Calculated properties

When an O atom (bonded to 2 Ga and 1 Zn; 2.50 Å from the defect) at interstitial H (charge +1; as a hydroxyl; nearest metals Ga at 2.5 Å, Ga at 2.5 Å, Zn at 2.6 Å, In at 2.7 Å and In at 2.7 Å) in amorphous In-Ga-Zn oxide (In:Ga:Zn = 2:1:2) is calculated with DFT (r2SCAN) (remark: such values missed their lab check; a learned potential made the glass; includes a lasting rearrangement of the glass), the ¹⁷O quadrupolar coupling constant C_Q is 5.20 MHz and the asymmetry parameter η of the electric field gradient tensor is 0.65. When an O atom (bonded to 4 In; 2.66 Å from the defect) at interstitial H (charge +1; as a hydroxyl; nearest metals In at 2.5 Å, In at 2.6 Å, In at 2.7 Å, In at 2.8 Å and In at 2.9 Å) in amorphous In$_{2}$O$_{3}$ (a-In$_{2}$O$_{3}$) is calculated with DFT (r2SCAN) (remark: such values missed their lab check; a learned potential made the glass), the ¹⁷O quadrupolar coupling constant C_Q is 2.26 MHz and the asymmetry parameter η of the electric field gradient tensor is 0.70. When an O atom (bonded to 2 In and 2 Zn at 1.93 to 2.30 Å) in indium zinc oxide (amorphous, 1 In per 5 Zn) (pristine, quenched model 6) is calculated with r2SCAN with semicore states (remark: such values missed their lab check; a learned potential made the glass), the ¹⁷O quadrupolar coupling constant C_Q is -2.47 MHz. When an O atom (bonded to 4 In; 2.87 Å from the defect) at an O vacancy (charge 0; the missing O was bonded to 1 In and 2 Zn; nearest metals Zn at 1.6 Å, Zn at 1.6 Å, In at 1.8 Å, In at 3.1 Å and In at 3.6 Å) in indium zinc oxide (amorphous, 5 In per 1 Zn) is calculated with HSE06 on r2SCAN geometries (remark: such values missed their lab check; a learned potential made the glass), the ¹⁷O quadrupolar coupling constant C_Q is -1.60 MHz. We ran r2SCAN with semicore states on an O atom (bonded to 2 In and 1 Ga at 1.90 to 2.14 Å) in indium gallium oxide (amorphous, 3 In per 1 Ga) (pristine, quenched model 8) (remark: such values missed their lab check; a learned potential made the glass) and found that its ¹⁷O quadrupolar coupling constant C_Q is 4.35 MHz. We ran LAK on r2SCAN geometries on an O atom (of a hydroxyl; neighbours Zn at 2.06 Å (which has 4 O), In at 2.08 Å (5 O), Zn at 2.14 Å (5 O); H at 1.037 Å; 1.04 Å from the defect) at interstitial H (charge +1; as a hydroxyl; nearest metals In at 2.4 Å, Zn at 2.4 Å, Zn at 2.5 Å, Zn at 2.6 Å and Zn at 2.7 Å) in a-InGaZnO (In:Ga:Zn = 2:1:3) (remark: such values missed their lab check; a learned potential made the glass) and found that its ¹⁷O quadrupolar coupling constant C_Q is 3.69 MHz and its asymmetry parameter η of the electric field gradient tensor is 0.68. We ran LAK on r2SCAN geometries on an O atom (bonded to 2 Ga and 1 Zn at 1.83 to 2.05 Å) in gallium zinc oxide (amorphous, 2 Ga per 1 Zn) (pristine, quenched model 8) (remark: such values missed their lab check; a learned potential made the glass; the sign means little, as η is near 1) and found that its ¹⁷O quadrupolar coupling constant C_Q is -4.46 MHz. When an O atom (bonded to 1 In and 2 Ga at 1.83 to 2.13 Å) in a-InGaZnO (In:Ga:Zn = 3:2:1) (pristine, quenched model 6) is calculated with LAK on r2SCAN geometries (remark: such values missed their lab check; a learned potential made the glass), the ¹⁷O quadrupolar coupling constant C_Q is 5.32 MHz. We ran DFT (r2SCAN) on an O atom (bonded to 4 Zn; 3.00 Å from the defect) at an O vacancy (charge 0; the missing O was bonded to 4 Zn; nearest metals Zn at 1.5 Å, Zn at 1.8 Å, Zn at 1.9 Å, Zn at 2.5 Å and Zn at 3.3 Å) in gallium zinc oxide (amorphous, 1 Ga per 5 Zn) (remark: such values missed their lab check; a learned potential made the glass) and found that its ¹⁷O quadrupolar coupling constant C_Q is -2.10 MHz and its asymmetry parameter η of the electric field gradient tensor is 0.77. We ran LAK on r2SCAN geometries on an O atom (bonded to 1 In and 2 Ga; 3.34 Å from the defect) (the lower in coupling of 2 such) at an O vacancy (charge 0; the missing O was bonded to 3 In and 1 Ga; nearest metals In at 1.7 Å, Ga at 2.1 Å, In at 2.3 Å, In at 2.4 Å and Ga at 3.0 Å) in indium gallium oxide (amorphous, 1 In per 2 Ga) (remark: such values missed their lab check; a learned potential made the glass; the sign means little, as η is near 1) and found that its ¹⁷O quadrupolar coupling constant C_Q is -3.06 MHz. We ran DFT (r2SCAN) on an O atom (bonded to 1 Ga and 3 Zn; 3.98 Å from the defect) at an O vacancy holding one H (charge -1; as H on metal; the missing O was bonded to 1 Ga and 3 Zn; nearest metals Ga at 1.7 Å, Zn at 1.9 Å, Zn at 2.1 Å, Zn at 2.3 Å and Ga at 3.5 Å) in gallium zinc oxide (amorphous, 1 Ga per 2 Zn) (remark: such values missed their lab check; a learned potential made the glass; metals trap two of the electrons, and in HSE06 such forms are almost never as stable as charge +1) and found that its ¹⁷O quadrupolar coupling constant C_Q is -2.71 MHz and its asymmetry parameter η of the electric field gradient tensor is 0.25. We ran LAK on r2SCAN geometries on an O atom (bonded to 3 Ga; 3.07 Å from the defect) at interstitial H (charge -1; as a hydroxyl; nearest metals Ga at 2.4 Å, Ga at 2.6 Å, Ga at 2.7 Å, Ga at 2.7 Å and Ga at 2.8 Å) in amorphous In-Ga oxide (In:Ga = 1:5) (remark: such values missed their lab check; a learned potential made the glass; metals trap two of the electrons, and in HSE06 such forms are almost never as stable as charge +1) and found that its ¹⁷O quadrupolar coupling constant C_Q is 4.71 MHz. When an O atom (bonded to 2 In and 1 Ga; 3.53 Å from the defect) at an O vacancy holding one H (charge -1; as H on metal; the missing O was bonded to 3 In; nearest metals In at 1.4 Å, In at 2.2 Å, In at 2.6 Å, In at 3.6 Å and Ga at 3.8 Å) in a-InGaZnO (In:Ga:Zn = 4:1:1) is calculated with LAK on r2SCAN geometries (remark: such values missed their lab check; a learned potential made the glass; metals trap two of the electrons, and in HSE06 such forms are almost never as stable as charge +1; includes a lasting rearrangement of the glass), the ¹⁷O quadrupolar coupling constant C_Q is 3.93 MHz. When an O atom (bonded to 1 Ga and 2 Zn; 3.20 Å from the defect) at interstitial H (charge +1; as a hydroxyl; nearest metals Ga at 2.6 Å, In at 2.7 Å, In at 2.8 Å, In at 2.9 Å and Zn at 3.3 Å) in a-InGaZnO (In:Ga:Zn = 5:1:6) is calculated with LAK on r2SCAN geometries (remark: such values missed their lab check; a learned potential made the glass), the ¹⁷O quadrupolar coupling constant C_Q is 4.86 MHz. When an O atom (bonded to 1 In, 1 Ga and 2 Zn; 3.03 Å from the defect) at an O vacancy holding one H (charge -1; as H on metal; the missing O was bonded to 3 In and 1 Zn; nearest metals In at 1.8 Å, In at 2.1 Å, Zn at 2.2 Å, In at 2.3 Å and Ga at 3.2 Å) in a-InGaZnO (In:Ga:Zn = 2:1:1) is calculated with HSE06 on r2SCAN geometries (remark: such values missed their lab check; a learned potential made the glass; it may ionize in a larger cell; metals trap two of the electrons, and in HSE06 such forms are almost never as stable as charge +1), the ¹⁷O quadrupolar coupling constant C_Q is 4.57 MHz. When an O atom (bonded to 3 Ga; 3.05 Å from the defect) at an O vacancy holding two H (charge +2; as one H on metal and a hydroxyl; the missing O was bonded to 3 Ga; nearest metals Ga at 1.8 Å, Ga at 1.9 Å, Ga at 2.3 Å, Ga at 3.0 Å and Ga at 3.7 Å) in amorphous Ga$_{2}$O$_{3}$ (a-Ga$_{2}$O$_{3}$) is calculated with DFT (r2SCAN) (remark: such values missed their lab check; a learned potential made the glass), the ¹⁷O quadrupolar coupling constant C_Q is 6.30 MHz and the asymmetry parameter η of the electric field gradient tensor is 0.03.